Simulation summary

Calculations on the reaction Ta((CH3)3CN)(N(CH3)2)2N* → Ta((CH3)3CN)(N(CH3)2)N* + N(CH3)2* on N-terminated ε-TaN(10-11) with optB88-vdW//rev-vdW-DF2 (remark: this method puts whole depositions too far uphill) yield a reaction energy (each species adsorbed separately) of -0.84 eV.
Calculations on the reaction WF6 → WF5* + F* on amorphous HfO$_2$ surface with an OH density of 6.7 nm⁻² (1.19 nm² cell) with r2SCAN+rVV10 (remark: not checked against measurements; one patch of a glass that a learned potential made; other bonds change too) yield a reaction energy (from the separated reactants to the adsorbed products, with the surface annealed) of -2.06 eV.
With rev-vdW-DF2, we obtain for the reaction SiF4* → SiF3* + F* on Si-terminated tetragonal MoSi2(112) precovered with 14.5 F per nm² (1.24 nm² cell) (remark: not checked against measurements; the surface itself rearranges; the layer rearranges into a lower form than its reference; the layer rearranges into a higher form than its reference, and a lower one may exist; an adsorbed state may be short-lived; the layer has a lower arrangement that the search missed; may include a further rebuilding of the surface) a reaction energy (each species adsorbed separately) of 1.10 eV.
With optB88-vdW//rev-vdW-DF2, we obtain for the SiHF$_3$(a) → SiHF$_2$(a) + F(a) step on the C49-TiSi$_2$(021) slab terminated by Si (bulk cell with a < c < b) (remark: not checked against measurements) a reaction energy (each species adsorbed separately) of -0.32 eV.